Simulation summary

Within r2SCAN meta-GGA, Zr7Sc20N26 (#225) is found to have a shear elastic modulus of 161 GPa and a Young's modulus E of 387 GPa.

Within r2SCAN meta-GGA, Ru2CuAl3 (Cmmm) is found to have a transport spin polarisation Pt (negative for minority spin) of 0.00 %, a lowest intraband plasma frequency over all polarization directions of 4.13 eV, a max. eigenvalue of the ωp tensor of 4.84 eV, a ρλ product of 16.3 10⁻¹⁶ Ω m², a ρλ figure of merit along the optimum axis of 15.0 10⁻¹⁶ Ω m² and a resistivity scaling figure of merit ρ0 × λ (worst axis) of 19.7 10⁻¹⁶ Ω m².

Within r2SCAN+rVV10, Ta4SiAs3 (#25) is found to have a ΔHf of -0.5 eV/atom.

MnCoRhSi (P4/nmm) was studied in r2SCAN meta-GGA, where its largest atomic magnetic moment equals 3.44 Bohr magnetons, its saturation magnetization equals 1.21 T, its magnitude of the spin polarization at the Fermi level equals 98 % and its energy of the lowest non-ferromagnetic order relative to the ferromagnetic state equals 83 meV per magnetic atom.

Within r2SCAN meta-GGA, pyrite-type nickel disulphide (#205) is found to have a shear elastic modulus of 70 GPa and a Young's modulus E of 168 GPa.

Ba7Ca2Si12O15(CN2)6N8 (P1) was studied in PBE0, where its theoretical Eg (direct) equals 5.87 eV and its mass per unit volume equals 3.52 g/cm3.

Mg12Se2S21 (#143) was studied in DFT (PBEsol), where its V/N equals 19 A^3/atom.

Within r2SCAN meta-GGA, SnAu2CdS4 (#13) is found to have a mass per unit volume of 6.55 g/cm3, an E_compound − E_competing phases of 26 meV atom⁻¹ and a crystal binding energy relative to isolated atoms of 3.28 eV/atom.

The (100) surface of TeSe5 (P1) was studied in r2SCAN+rVV10, where its surface energy γ equals 0.2 J/m².

Within r2SCAN meta-GGA, HgMg2BiNa7TeO12 (#3) (temperature: 300) is found to have a κL (avg., isotopically pure, 300 K, r2SCAN-BTE) of 2.28 W/m·K, a four-phonon contribution to the total scattering rate of heat-carrying phonons at room temperature (BTE, r2SCAN) of 8.3 % and a cutoff MFP giving half of the total lattice thermal conductivity at room temperature by the BTE with the r2SCAN meta-GGA of 23.0 nm.

The (1 1 0) facet of GaZn2PN4 (#82) was studied in r2SCAN meta-GGA, where its surface energy γ equals 2.8 J/m².

Os2TiHf (#225) was studied in r2SCAN meta-GGA, where its V/N equals 16 A^3/atom.